TlHCl<sub>2</sub> [R-3m, rhombohedral] by DFT-PBEsol → bulk modulus K 15 GPa
K<sub>2</sub>RbSc<sub>3</sub>Se<sub>6</sub> [Cm, monoclinic] by DFT-PBEsol → bulk modulus K 43 GPa
LiSr<sub>2</sub>BiO [P4/mmm, tetragonal] by DFT-PBEsol → bulk modulus K 49 GPa
ScVB4 [P6/mmm] by DFT-PBEsol → bulk modulus K 244 GPa
Ta8Cu [I4/mmm] by PET-OMat-S (machine-learned potential) → bulk modulus K 185 GPa
Zn<sub>3</sub>Se<sub>2</sub>Te [P3m1, trigonal] by PET-OMAD-S (machine-learned potential) → bulk modulus K 57 GPa
ZrMoS<sub>3</sub>Te [P3m1, trigonal] by HSE06+D3(BJ) → bulk modulus K 64 GPa
CaLaBiTe [R3m] by PET-OMAD-S (machine-learned potential) → bulk modulus K 34 GPa
AcAg2BS4 [I222] by PET-OMat-S (machine-learned potential) → bulk modulus K 68 GPa
NiPt2Ag3Bi6 [R-3] by PET-OMat-S (machine-learned potential) → bulk modulus K 68 GPa
MoNiCu<sub>2</sub> [P4mm, tetragonal] by MACE-MPA-0 (machine-learned potential) → bulk modulus K 171 GPa
Ga<sub>5</sub>P<sub>4</sub>Sb [R3m, rhombohedral] by DFT-PBEsol → bulk modulus K 74 GPa
CaSiP2O8 [C2/m] by DFT-PBEsol → bulk modulus K 95 GPa
LaCN<sub>2</sub>F [Cmcm, orthorhombic] by DFT-PBEsol → bulk modulus K 106 GPa
ZrTa<sub>2</sub>Al<sub>4</sub> [I4/mmm, tetragonal] by EAM (force field) → bulk modulus K 119 GPa
Hg<sub>5</sub>S<sub>2</sub>SeTe<sub>2</sub> [R3m, rhombohedral] by PET-OMat-S (machine-learned potential) → bulk modulus K 39 GPa
MgHg<sub>2</sub>S<sub>3</sub> [P3m1, trigonal] by PET-OMAD-S (machine-learned potential) → bulk modulus K 58 GPa
Ge2Y2S5 [P-3m1] by DFT (LDA) → bulk modulus K 50 GPa
Sn<sub>2</sub>TeS<sub>2</sub> [C2/m, monoclinic] by rVV10 → bulk modulus K 38 GPa
NaRhTe<sub>2</sub> [R-3m, rhombohedral] by DFT-PBEsol → bulk modulus K 45 GPa
NbOsP [F-43m, cubic] by DFT-PBEsol → bulk modulus K 227 GPa
SrPbMo<sub>2</sub>O<sub>8</sub> [I-4, tetragonal] by PET-OMat-S (machine-learned potential) → bulk modulus K 64 GPa
LuSc<sub>2</sub>InGaN<sub>5</sub> [Imm2, orthorhombic] by SevenNet-0+D3(BJ) (machine-learned potential) → bulk modulus K 191 GPa
Mg<sub>3</sub>InN<sub>3</sub> [P4/mmm, tetragonal] by DFT-PBEsol → bulk modulus K 106 GPa